formula, symmetry, theory, result
CrGa, Fd-3m, GGA-PBEsol, magnetic moment 0.00 μB/atom
Pd2BiTe3, P-3m1, GGA-PBEsol, volume 24.6 Å³/atom